First-principles data

Task: estimate the GGA-PBEsol result for AgBa2Br5 (C2/c).
Answer: theoretical direct band gap 2.179 eV

Task: estimate the LDA result for Al6PAs5 (P3m1).
Answer: theoretical direct band gap 1.758 eV